First-principles data

Q: What does r²SCAN+rVV10 give for the reaction O-Cu(acac)* + H2O → O-Cu(OH)* + Hacac (co-reactant's ligand exchange; following O-H* + Cu(acac)2 → O-Cu(acac)* + Hacac; the grafted Cu is bonded to one O of the surface) on α-cristobalite SiO2(101) with 4.9 single silanols per nm² (1.63 nm² cell) (remark: this method missed its lab check on barriers; a higher saddle may lie on the way; the saddle may be that of another motion)?
A: The activation barrier from the adsorbed state is 1.26 eV, the relative energy of the transition state (zero = separated reactants) is 0.28 eV, the barrier for the back reaction of the adsorbed products is 0.09 eV and the effective energy barrier including the desorption step (largest climb from any state to any later state) is 1.99 eV.